{"formula": "Fe5Ga2Si", "sg": "P4/mmm", "case": "(112) surface", "xc": "r2SCAN meta-GGA", "specific surface energy [J/m2]": 1.55}
{"formula": "tetragonal CuMg4O5(110) surface", "sg": "I4/mmm, #139", "xc": "r2SCAN meta-GGA", "specific surface energy [J/m2]": 0.94}
{"formula": "orthorhombic PaSc2Fe(023) surface", "sg": "Cmcm, #63", "case": "non-spin-polarized", "xc": "r2SCAN meta-GGA", "specific surface energy [J/m2]": 1.36}
{"formula": "YZr3Ir2", "sg": "Pmc21", "case": "(121) surface", "xc": "r2SCAN meta-GGA", "specific surface energy [J/m2]": 1.69}
{"formula": "tetragonal Re3Ni4(105) surface", "sg": "I4/mmm, #139", "case": "non-spin-polarized", "xc": "r2SCAN meta-GGA", "specific surface energy [J/m2]": 2.73}
{"formula": "CrB-type ZrPd(111) surface", "xc": "r²SCAN+rVV10", "specific surface energy [J/m2]": 1.85}
{"formula": "tetragonal Ca2Pt7InP3(116) surface", "sg": "I-4m2, #119", "xc": "r2SCAN meta-GGA", "specific surface energy [J/m2]": 1.05}
{"formula": "Na6HgBi5", "sg": "Cmmm", "case": "(100) surface", "xc": "r2SCAN meta-GGA", "specific surface energy [J/m2]": 0.27}
{"formula": "monoclinic Bi3SbS6(10-3) surface", "sg": "P2_1/m, #11", "xc": "r²SCAN+rVV10", "specific surface energy [J/m2]": 0.32}
{"formula": "Zr3GaC", "sg": "Cmcm", "case": "(130) surface", "xc": "r2SCAN meta-GGA", "specific surface energy [J/m2]": 1.86}
{"formula": "cubic V3Re(110) surface", "sg": "Fm-3m, #225", "xc": "r2SCAN meta-GGA", "specific surface energy [J/m2]": 3.04}
{"formula": "tetragonal HfW7(102) surface", "sg": "P4/mmm, #123", "xc": "r2SCAN meta-GGA", "specific surface energy [J/m2]": 3.54}
{"formula": "orthorhombic ZrSnSe4(013) surface", "sg": "Imm2, #44", "xc": "r²SCAN+rVV10", "specific surface energy [J/m2]": 0.30}
{"formula": "zircon-type HfSiO4(310) surface", "xc": "r²SCAN+rVV10", "specific surface energy [J/m2]": 1.62}
{"formula": "monoclinic Sm2MgPtO6(111) surface", "sg": "P2_1/c, #14", "xc": "r2SCAN meta-GGA", "specific surface energy [J/m2]": 1.69}
{"formula": "monoclinic ordered ZnTe0.5S0.5(010) surface", "sg": "Cm, #8", "xc": "r2SCAN meta-GGA", "specific surface energy [J/m2]": 0.33}